With AM05, we obtain for Br substituting for Se (Br_Se) (site 2 of 3) in La3CuSiSe7 (P6_3, hexagonal) (1 in every 14 substituted) (remark: doubtful: it includes the strain energy of another functional's geometry) a substitution energy of 1.0 eV.

Calculations on Bi substituting for Te (Bi_Te) (site 1 of 4) in PtSTe (Pm, monoclinic) (1 in every 8 substituted) with r2SCAN-L (remark: doubtful: it includes the strain energy of another functional's geometry) yield a substitution energy of 0.1 eV.